NbN (P6̄m2), hydrogen trapped by the nitrogen vacancy, H coordinated by 6 Nb and 2 N by RPBE on rescaled r2SCAN geometries (remark: not checked against measurements) → binding energy E_b between the vacancy and the H interstitial (zero-point vibrations omitted, positive if binding is favourable) 0.53 eV, zero-point-corrected vacancy binding energy E_bind of interstitial H (ZPE from r2SCAN, positive when binding is favorable) 0.69 eV
gaseous Hf(iPr)(OMe)3⁺, doublet, cation of: isopropyltrimethoxohafnium by ωB97X-D3(BJ) → q_Hirshfeld(Hf) 0.89 e, net charge on the isopropyl ligand from Hirshfeld population analysis 0.46 e, Hirshfeld partial charge of each methoxide ligand -0.12 e, Hirshfeld spin density on Hf 0.15, Hirshfeld spin population on the isopropyl ligand 0.83, spin population per OMe ligand (Hirshfeld) 0
O-adsorbed monolayer MoS₂ at a coverage of 0.7 O nm⁻², reaction O(g) → O(surface), surface area of 1.40 nm² per cell by RPBE//r2SCAN+rVV10 (remark: not checked against measurements) → average ΔE of reaction over the coverage range from zero to the present coverage -3.16 eV
NbI₃ (P6₃/mcm) by r2SCAN+rVV10//rev-vdW-DF2 (remark: has imaginary modes; open d shells are described poorly without a U; only collinear orders in a small cell were searched) → total magnetization per formula unit 0.00 μB, largest site-resolved magnetic moment 1.17 μB
bare monoclinic HfO2(-111), one impact of a neutral 75 eV Ar atom, incident along the normal, aimed at a point 0.1 Å from the highest Hf atom, on a line that passes 1.69 Å from O at the top and 0.10 Å from Hf 0.9 Å below the top, slab at 0 K, depths below the host's highest atom, negative above it by r2SCAN molecular dynamics (remark: the pseudopotentials make the closest collision's repulsion too high; one trajectory, not a mean) → E_kin,slab(t = 458.8 fs) 10.21 eV
Ir(111), with a quarter layer of O in fcc hollows (2×2), reaction Ru(EtCp)2 → C14H17Ru* + H* (dissociative adsorption), A = 1.02 nm² per surface cell by r2SCAN+rVV10 (remark: not checked against measurements) → energy of adsorption before reaction, with negative values for bound states -1.70 eV, reaction energy relative to the separated reactants -0.97 eV, reaction energy at the most stable site found, from separated reactants to product -1.11 eV
amorphous InGaZnO4 (cooled at 270 K/ps), O atom (bonded to 2 In and 2 Zn at 2.05 to 2.16 Å), defect-free, quenched sample 4 by DFT (r2SCAN) (remark: such values missed their lab check; a learned potential made the glass) → C_Q (e²qQ/h) of ¹⁷O 3.31 MHz, EFG tensor asymmetry 0.49
Si(100)-(2×1), with one H on each dimer atom, then modified (added HCl: 5.1 per nm²), recoil ejection of SiCl3 from the surface, kick along the outward normal to the group SiCl3 as a whole, which has 1 Si-Si bond to the surface and whose Si lies 1.07 Å below the highest atom, 1.18 nm² cell at 0 K, one trajectory after a recoil of 4.402 eV by r2SCAN molecular dynamics → maximum substrate atom displacement at the moment of SiCl₃ escape 0.86 Å
vacuum-separated ZrO₂ (101) slab containing 3 cation planes and constructed from the tetragonal structure (space group P42/nmc), hkl in the 3.6 × 3.6 × 5.2 Å cell setting, O → 2 F substitution at a coverage of 4 per 45 Å² on each surface by HSE06 on r2SCAN+rVV10 geometries (remark: not checked against measurements) → bulk energy difference ΔE, parent phase minus monoclinic (P21/c) phase 95.3 meV per cation
gas-phase reaction Hf(N(CH3)2)3Cp + cyclo[CH2SiH2CH2SiH2] → Hf(CH2SiH2CH2SiH2N(CH3)2)(N(CH3)2)2Cp, second reactant: a molecular model of a carbosilane ring of two Si; surface modeled: a low-k organosilicate by PBE0-D3(BJ)//ωB97X-D3(BJ) (remark: not checked against measurements; another of the model's groups binds in the highest saddle, which may lie too low) → ΔH‡(298 K) relative to separated reactants on the singlet surface 46.3 kJ mol⁻¹
bare TiN(100), reaction MoOCl4 → MoOCl3* + Cl* at a full inhibitor layer of aniline (bound by aniline → C6H6N* + ½ H2; 4.5 per nm²), 1.78 nm² cell by r2SCAN+rVV10 (remark: not checked against measurements; other bonds change too) → energy of the adsorbed products relative to the separated reactants -1.11 eV
OH-bearing a-SiO₂ + 1.4 HF(ads)/nm² in a rearranged geometry, surface area of 1.45 nm² per cell by r2SCAN+rVV10 (remark: a rebuilt layer, which a real surface needn't reach; from a provisional projection; one patch of a glass that a learned potential made) → ⟨ICOHP⟩ of F–Si bonds, added F bound to 1 Si -8.71 eV, ICOBI_avg (F–Si) for added F with 1 F–Si bonds 0.63